Computed values

clean Mo(110) vs. amorphous SiO$_2$ with 4.1 OH/nm², initial uptake of Hf(NO3)4 with no inhibitor, precursor at 10 Pa by transition-state theory on optB88-vdW//r2SCAN+rVV10 (no better than guessing on published processes) (remark: r2SCAN+rVV10 missed its lab check on sticking probabilities; first steps on ideal surfaces, not a film's selectivity; one patch of a glass that a learned potential made; the limits are for a further step that takes 1 s or no time; the slab has a lower form; this approach missed its lab check on selectivity; uptake on Mo(110) may be too high) => lower bound on the orders of magnitude by which uptake is faster on Mo(110) than on SiO$_2$ at 150 °C 0.0, upper bound for the uptake rate on Mo(110) relative to that on SiO$_2$, as log10, at 150 °C 1.5